Simulation summary

compound, theory, remark, bulk modulus K [GPa]
ilmenite-type MnIrO3, MACE-MPA-0 (machine-learned potential), not the ground state, 139